Computed values

Formula, Symmetry, System, measured, Theory, Remark, Result
Ni2Si, Pnma, "(011) surface, outer planes as cut: Ni2/Ni2/Si2/Si2 at depths of 0.0/0.9/1.0/1.9 Å, axes: 5.0 × 3.7 × 7.0 Å", Ni2Si (Pnma): work function 4.94 eV, RPBE//rev-vdW-DF2, not checked against measurements, work function Φ 4.41 eV
SiO adsorbed on Al/Rh-terminated RhAl(110), -, -, -, RPBE//rev-vdW-DF2, the same calculation in rev-vdW-DF2 missed its lab check, adsorption energy E_ads (negative = bound) -2.18 eV; formation energy w.r.t. H2O(g) + SiH4(g) + H2(g) -0.82 eV
"hydroxylated monoclinic HfO2(-111), with 2.3 terminal OH, 2.3 bridging OH and 2.3 H2O per nm²", -, "reaction O-H* + SiMe3(NMe2) → O-SiMe3* + HNMe2 (first ligand exchange), simulation cell of area 1.31 nm²", -, rev-vdW-DF2//r2SCAN+rVV10, not checked against measurements, pre-reaction adsorption energy (negative = energetically favorable) -0.70 eV; net energy change from isolated reactants to isolated products -0.55 eV; energy of reaction ΔE_r at the most favourable site studied (reactants and products both separated) -0.76 eV
the gas-phase dissociative electron attachment e⁻ + ZrHCl2 → ZrCl2⁻ + H, -, -, -, CCSD(T)//ωB97X-D3(BJ), not checked against measurements, thermodynamic energy threshold E_thr at 0 K 1.53 eV
third transition state in the aqueous cleavage of the Ge-Ge bond of Ge(SiH3)2(OH)-GeH3 (a cluster model of SiGe) by OH⁻, -, "3 further explicit waters, etchant at 1 mol/L, associative path; at this point: H transfer", -, B3LYP-D4/C-PCM, -, Ge–Ge distance to the leaving group 4.133 Å; magnitude of the unstable-mode frequency 1337 1/cm
monoclinic ZrO2, -, "Si–Nb complex (SiZr–NbZr), charge -1, C1 symmetry, local vibrational mode: the 2nd highest of 2, mainly a stretch of O-Si", -, HSE06 at r2SCAN's lattice, "its lab check passed, but had no case like this", vibrational frequency in the harmonic approximation 869 1/cm
the (323) twin boundary in C11b WSi2, -, -, -, r2SCAN, not checked against measurements, work of separation into two free surfaces 3.55 J/m^2
an isolated pair of neutral Lu and Tl atoms, -, "lowest electronic state found, spin-unrestricted", -, scalar-relativistic r2SCAN, -, spin-squared expectation value ⟨S²⟩ at 0.45 Å 2.03; spin-squared expectation value ⟨S²⟩ at 0.5 Å 2.01; spin-squared expectation value ⟨S²⟩ at 0.6 Å 2.01; spin-squared expectation value ⟨S²⟩ at 0.7 Å 0.00; spin-squared expectation value ⟨S²⟩ at 0.8 Å 2.01; spin-squared expectation value ⟨S²⟩ at 0.9 Å 2.01
lattice diffusion of Se in fcc Ag, -, -, -, PBEsol, the same calculation in r2SCAN missed its lab check, excess energy of Se on a substitutional site over the most favorable Se configuration there 0.00 eV; excess energy of the Se_Ag–V_Ag defect complex over the most favorable Se state there 0.76 eV
MoP, P-6m2, -, "a = 3.23, c = 3.2 Å (WC type)", r2SCAN, -, lattice parameter along the a axis 3.235 Å; lattice constant c 3.181 Å
bare W(110) versus amorphous Si3N4 with 4.3 NH2 and 4.3 NH per nm², -, "initial uptake of WCl5 after the inhibitor aniline (100 Pa; a full layer wherever it stays), precursor at 10 Pa", -, transition-state theory on optB88-vdW//r2SCAN+rVV10 (no better than guessing on published processes), "r2SCAN+rVV10 missed its lab check on sticking probabilities; first steps on ideal surfaces, not a film's selectivity; one patch of a glass that a learned potential made; the slab has a lower form; this approach missed its lab check on selectivity; uptake on W(110) may be too high", decadic logarithm of the uptake rate ratio r(W(110))/r(Si3N4) at 250 °C 0.0; decadic logarithm of the uptake rate ratio r(W(110))/r(Si3N4) at 400 °C 0.0; decadic logarithm of the uptake rate ratio r(W(110))/r(Si3N4) at 550 °C 0.0
LaMgRh, "Pnma, no. 62", r2SCAN-optimized geometry with lattice parameters b < a < c, -, HSE06 + Boltzmann transport with a constant mean free path, the same calculation in r2SCAN missed its lab check; so anisotropic that a polycrystal's value can lie far from the mean, "initial slope dρ_H/dB of the ordinary Hall resistivity for B ∥ a at 295 K (negative if electron-like) -7.57 ×10⁻¹⁰ m³/C; low-field Hall coefficient R_0 for H ∥ b at T = 295 K -6.26 ×10⁻¹⁰ m³/C; low-field ordinary Hall coefficient R_H at 295 K for B ∥ c -0.554 ×10⁻¹⁰ m³/C; low-field ordinary Hall constant at 295 K, averaged over field directions (positive if hole-like) -4.79 ×10⁻¹⁰ m³/C"
reaction cyclo[CCCHCHCH]* → CHCHCHCC* on Ni/Si-terminated NiSi(111) precovered with 13.0 Si per nm², -, A = 1.16 nm², -, rev-vdW-DF2, not checked against measurements, Δ_rE for separately adsorbed species 1.07 eV
pristine RuAl (110) facet, -, "surface Ru atom (bonded to H, 6 Al and 4 Ru, and to S of the adsorbate; 0.2 Å above the adsorbate-free surface's top heavy atom) beside reacted BuSH (split into C4H9S (on Ru) and H (on Ru)), 1.00 nm⁻² coverage", -, r2SCAN ΔSCF on r2SCAN+rVV10 geometries, "its lab check passed, but had no case like this; other products may be lower", Ru 3d5/2 binding energy shift relative to the substrate peak 0.44 eV; initial-state contribution to the Ru 3d5/2 core-level shift relative to the substrate peak 0.48 eV; final-state contribution to the Ru 3d5/2 core-level shift relative to the substrate peak -0.04 eV
"H2Se/α-cristobalite SiO2(101), single-silanol density 4.9 nm⁻²", -, associative (non-dissociative) adsorption at 0.61 nm⁻², -, HSE06-D3//r2SCAN+rVV10, the same calculation in r2SCAN+rVV10 missed its lab check, adsorption energy (negative if bound) -0.46 eV
wurtzite GaN with Ca on 16.7% of the cation sites and Zr on 16.7% of the cation sites, -, "stress-free, one quasi-random Ga32Ca8Zr8N48 cell, uniform polarization reversal through the layered hexagonal structure", -, r2SCAN+rVV10, this method missed its lab check; real films switch at far lower fields, "intrinsic E_c from the steepest slope of the path (forward) 21.8 MV/cm; intrinsic coercive field from the maximum slope of the switching path, backward 22.2 MV/cm"
Cu(acac)2 adsorbed on Al-terminated θ-CuAl2(001) precovered with 2.7 CH3CH(CH2)CH3 per nm², -, "1.83 nm² cell, acac: acetylacetonate", -, RPBE//rev-vdW-DF2, the same calculation in rev-vdW-DF2 missed its lab check on clean surfaces; the surface itself rearranges; it may split as it lands; the search may have missed a lower arrangement of the layer, adsorption energy E_ads (negative = bound) 0.06 eV
reaction MoF5* + SiH3* → MoF4* + SiH3F* on the Si-terminated Mo3Si(110) surface, -, -, -, harmonic transition-state theory on RPBE//rev-vdW-DF2, -, "log10 of the forward rate constant in s⁻¹ at 200 °C, per site at unit coverages 6.9; log10 of the forward rate constant in s⁻¹ at 300 °C, per site at unit coverages 7.9; log10 of the forward rate constant in s⁻¹ at 400 °C, per site at unit coverages 8.6"
bare Cu(111), -, "reaction HfCp(NMe2)3 → Hf(C5H5)(NMe2)2* + NMe2* (HfCp(NMe2)3 = (cyclopentadienyl)tris(dimethylamido)hafnium) at a full inhibitor layer of CF3COOH (bound by CF3COOH → C2O2F3* + ½ H2; 6.1 per nm²), 1.48 nm² cell", -, r2SCAN+rVV10, "not checked against measurements; a lower path may exist; from a constrained structure, not a true saddle; the inhibitors move aside, over an unknown barrier", "E_TS − E(separated reactants) 4.70 eV; transition-state energy difference between the inhibited and uninhibited surfaces (inhibited − uninhibited, each at its best site) 5.47 eV"
α-GeTe, -, "Ge-site Zr (ZrGe), dopant-favourable growth limit, (Δμ_Zr, Δμ_Ge) = (-3.28, 0) eV with respect to the elements", -, r2SCAN+rVV10 with HSE06 band edges, not converged with the cell's size; not checked against measurements, defect formation energy at the valence band maximum (q = +1) 1.94 eV
gas-phase dissociative electron attachment e⁻ + BCl(OEt) → B(OEt)⁻ (as loosely held pieces) + Cl, -, -, -, CCSD(T)//ωB97X-D3(BJ), not checked against measurements, thermodynamic energy threshold E_thr at 0 K 2.21 eV
the reaction HCHO* → HCO* + H* on Al-terminated Al3Ti(110), -, -, -, optB88-vdW//rev-vdW-DF2, not checked against measurements, Δ_rE for separately adsorbed species 0.53 eV
β-Si3N4(0001) terminated with 6.0 OH nm⁻² and 6.0 NH nm⁻², -, "ordered monolayer of the silanetriol C2H8O3Si (O-H* + R-Si(OH)3 → O-Si(OH)2R* + H2O, R = ethyl)", -, rev-vdW-DF2, this kind of calculation missed its lab check; the silanes aren't cross-linked, more stable of the coverages 2 and 4 by energy per molecule 2.00 molecules/nm²
gas-phase reaction PtF5 → PtF4 + F, -, -, -, a collision-limit estimate on ωB97M(2)//PBE0-D3(BJ) with Lindemann falloff, not checked against measurements; spin-orbit coupling is treated only roughly, "log10 of the upper-bound rate coefficient in s⁻¹ (300 °C, 100 Pa N2 buffer gas) 1.8"
rock salt Al0.67Sc0.33N with Ca on 4.17% of the cation sites and Si on 4.17% of the cation sites, -, "stress-free, one quasi-random Al28Sc16Si2Ca2N48 cell", -, r2SCAN, not checked against measurements, unit-cell edge length a 4.253 Å
Cu_5 supported on the 0.5 ML (2×1) phase of O chemisorbed in the threefold hollows of Mo(110), -, "lowest-energy geometry found, no chemical reaction with the support", -, RPBE, "the same calculation in r2SCAN+rVV10 missed its lab check; a larger cell may hold a lower, longer shape; rests on an intact structure that is metastable against reacting with the surface", binding energy relative to separate adsorbed clusters of 3 and 2 atoms (positive if bound) -0.17 eV
RuCl(CO)3* on Ru(0001), -, -, -, r2SCAN+rVV10//rev-vdW-DF2, the same calculation in rev-vdW-DF2 missed its lab check, "formation energy referenced to solid Ru and gas-phase CH4, H2O, HCl and H2 2.30 eV"
the reaction CH3CHCH2* → CH3CHCH* + H* on Co(0001), -, -, -, RPBE//rev-vdW-DF2, not checked against measurements, Δ_rE for separately adsorbed species 0.04 eV
hexagonal GaN (P63mc) with O substituting for 2.78% of the N atoms (1.2×10²¹ cm⁻³), -, "neutral dopants arranged periodically, fixed undoped r2SCAN cell, without spin-orbit interaction", -, LAK on r2SCAN geometries, not checked against measurements, E_F − E_C 1.253 eV
Cl substituting for Co at the coincidence interface of Si-terminated CoSi2(111) with Ti(0001), -, "substituting on the most open Co site, one solute atom per 0.86 nm², matched at 7:12 surface cells, rotated by 10.9°, Ti strained by -2.2% and -2.2%", -, r2SCAN, "not checked against measurements; an idealized interface, with no sites tried inside the Ti; the partner has distorted; a lower, rearranged form isn't counted; the host has moments that may be an artifact; the interface was relaxed in a higher electronic state", E_seg relative to a substitutional site in bulk CoSi2 (negative if bound) -0.59 eV
4H-SiC, -, "C-site Nb (NbC), polytype 4H, C k-site, charge state +2, 1 unpaired e⁻, Nb relaxed off-site, carrier scattering excluded, direction-averaged", -, PBEsol (partly with r2SCAN force constants) + T-matrix and Boltzmann transport, "the same calculation in r2SCAN missed its lab check on dopants that give free carriers; the defect's scattering is probably a little low; leaves out scattering by the defect's spin or reorientation; rough, as it's largely extrapolated to long waves; from a small supercell, whose images affect the defect strongly", "lattice thermal conductivity κ_L (300 K, 1e21 defects/cm³) 45.5 W m⁻¹ K⁻¹"
gas-phase reaction MoO2Cl2 + H2 → MoO2HCl + HCl, -, -, -, PBE0-D3(BJ), not checked against measurements, enthalpy change of the reaction at 298 K 120.6 kJ/mol; reaction entropy at a temperature of 298 K and a pressure of 1 bar 33 J/(mol K)